crystal; system; functional; remark; segregation energy from a substitutional site in bulk Cu (negative if bound) [eV]
grain-boundary Zr in fcc Cu (Σ9 asymmetric tilt, planes (111)/(-1-15), axis [1-10]); Cu substitutional site, 1.4 Å off the boundary plane, 1 solute/1.00 nm²; r²SCAN; this method missed its lab check; -0.62